DFT results

## bulk GaSb (F-43m) in which 3.12% of the antimony sites are occupied by carbon (impurity density 5.5×10²⁰ cm⁻³), periodic doping, neutral charge state, lattice vectors held at pristine r2SCAN+rVV10 values, SOC off
TASK on r2SCAN geometries results
remark: the same calculation in HSE06 missed its lab check
optical effective mass of the holes: 0.317 m_e
unscreened plasma energy: 1.55 eV